First-principles data

We ran DFT (PBEsol) on Rh2Ni3Al10 in P4/mmm (+4.5% biaxial strain in the (001) plane) and found that its lattice constant a is 4.357 Å, its c-axis lattice parameter is 13.21 Å, its mass density is 4.316 g/cm3, its mean NN distance is 2.533 Å, its shortest center-to-vertex distance in the Ni coordination polyhedron is 2.509 Å and its distance from Ni to its farthest first-shell neighbor is 2.662 Å.
When Sr2SiN2Cl2 in C2/m is calculated with DFT (PBE) (remark: without LO-TO splitting), the highest phonon wavenumber at q = 0 (without LO–TO splitting) is 1232 1/cm.